Calculated properties

Cr2Te3 [R-3, #148], under uniaxial strain of +3.6% in the [0001] direction by r²SCAN+rVV10 (remark: doubtful) → N(E) within ~0.2 eV of EF 0.197 states/eV per atom, spin polarisation near the Fermi level 52.46 %
Cd2Bi2S4IBr [Cm, #8], (001) biaxial strain, ε = +1.2% by r²SCAN → average volume per atom 26.8 Å3/atom